Simulation summary

arsenic-vacancy–oxygen complex near the interface of Al$_2$O$_3$-capped cation-terminated In$_{0.5}$Ga$_{0.5}$As(001), 2.0 Å beneath interface 1 in In$_{0.5}$Ga$_{0.5}$As, upper cation-terminated (001) In$_{0.5}$Ga$_{0.5}$As–Al$_2$O$_3$ interface by HISS (remark: one site in one model; includes a wider rearrangement of the stack; not checked against measurements) -> final-minus-initial energy of the passivation reaction, exchanging atoms with molecular O$_2$, at E$_F$ = E$_v$ + E$_g$/2 of In$_{0.5}$Ga$_{0.5}$As -3.14 eV, passivation reaction energy (negative if exothermic) from H2O, releasing H2 (Fermi level at mid-gap of In0.5Ga0.5As) -0.38 eV
a Si dangling bond (backed by three Si) with added O near the interface of Al2O3 on Si(001), 0.9 Å into the Si from interface 1, the upper (001) face of Si against Al2O3 by HSE06 (remark: one site in one model; the site was built around H, so may be tight; a lower structure may be missing; the passivant also bonds to other atoms; not checked against measurements) -> passivation energy relative to O$_2$ molecules (negative if exothermic) with the Fermi level at Si midgap -3.65 eV, passivation reaction energy (negative if exothermic) from H$_2$O, releasing H$_2$, Fermi level at mid-gap of Si -1.03 eV